First-principles data

Within DFT-LDA, Cu₃La₄Pd(101) surface in Pm is found to have a γ_surf of 1.03 J m-2. Within r2SCAN meta-GGA, Mo₂O₆Sc(20-1) surface in P2₁/c is found to have a γ_surf of 1.31 J m-2. Within r2SCAN meta-GGA, the (10-11) surface of Sc3Rh4Zn in R-3m is found to have a γ_surf of 2.01 J m-2. CoO₆P₂(10-1) surface in C2/c was studied in r²SCAN+U+rVV10, where its γ_surf equals 0.91 J m-2. Within r²SCAN+rVV10, As₄S₄(20-1) surface in C2/c is found to have a γ_surf of 0.19 J m-2. Within r²SCAN+rVV10, the (001) surface of HgIn2Te4 in I-42m (remark: may be polar) is found to have a γ_surf of 0.48 J m-2. Au₄La₂Pd₃(110) surface in Cmcm was studied in r2SCAN meta-GGA, where its γ_surf equals 1.21 J m-2. Ir₂Ru(110) surface in Immm was studied in r2SCAN meta-GGA, where its γ_surf equals 2.63 J m-2.